With mBEEF, we obtain for the (100) surface of KLi2SbSe4 (I-42m, no. 121) (7.0 Å film) (remark: doubtful: it includes the strain energy of another functional's geometry) a surface energy of 0.22 J/m2.
Calculations on BaRh2Zn (R3m, no. 160) with DFT-PBEsol yield a density of states within about 0.2 eV of the Fermi level of 0.998 states/eV per atom, a mean Fermi velocity of 2.002 10⁵ m/s, a shear modulus (Hill average) of 25.71 GPa, a Young's modulus (Hill average) of 69.28 GPa, an elastic constant C11 of 191.2 GPa and an elastic constant C12 of 88.23 GPa.
With DFT (r2SCAN), we obtain for the (10-10) surface of Ru2Ir2CuAl3 (R-3m, no. 166) (4.9 Å film) a density of states within about 0.2 eV of the Fermi level of 1.156 states/eV per atom.
With DFT (r2SCAN), we obtain for the (110) surface of CoPtNi2Al2 (P4mm, no. 99) (4.0 Å film) (remark: doubtful) a work function of 4.84 eV.
Calculations on the (001) surface of LaPd4Sn2 (P4_2/mnm, no. 136) (8.5 Å film) with MACE-MPA-0 (machine-learned potential) yield a surface energy of 1.05 J/m2.
Calculations on a neutral Ti vacancy in Ba3Ti2InO9 (P-3m1, no. 164) (30-atom cell) with MS0 yield a density of states within about 0.4 eV of the Fermi level of 0.362 states/eV per atom, a spin polarisation near the Fermi level of 1.88 %, a net spin moment of the cell of 4.628 μB and a largest spin moment on one atom of 0.855 μB.
With hybrid DFT (HSE06), we obtain for the (110) surface of VRh3Ga2 (P4/mmm, no. 123) (6.0 Å film) a calculated band gap of 0.00 eV.
Calculations on the (100) surface of TaSn2 (Fddd) (8.4 Å film) with r²SCAN+D3(BJ)-ATM yield a density of states within about 0.2 eV of the Fermi level of 0.595 states/eV per atom.
Calculations on the (110) surface of Au2Cu8Ge (C2/m, no. 12) (9.6 Å film) with hybrid DFT (HSE06) yield a calculated band gap of 0.00 eV.
With DFT-PBEsol, we obtain for the (110) surface of ZrIr2Zn (Fm-3m, no. 225) (8.9 Å film) a density of states within about 0.2 eV of the Fermi level of 0.444 states/eV per atom.
Calculations on the (010) surface of BaMgF4 (Cmc2_1, no. 36) (14.6 Å film) with HSE12 (remark: doubtful: it includes the strain energy of another functional's geometry) yield a surface energy of 0.32 J/m2.
Calculations on neutral interstitial H in Ca6AuAg (I4/mmm, no. 139) (32-atom cell) with DFT (r2SCAN) yield a density of states within about 0.4 eV of the Fermi level of 0.810 states/eV per atom.